{"compound": "glassy InGaZnO4", "system": "O atom (bonded to 3 In and 1 Zn; 2.66 Å from the defect) at interstitial H (charge -1; as H on metal; nearest metals Zn at 1.7 Å, In at 1.9 Å, Zn at 2.6 Å, Zn at 3.4 Å and Ga at 3.4 Å)", "method": "HSE06 on r2SCAN geometries", "remark": "such values missed their lab check; a learned potential made the glass; usually not the lowest form at this charge", "¹⁷O quadrupole coupling C_Q (eQV_zz/h) [MHz]": -1.89}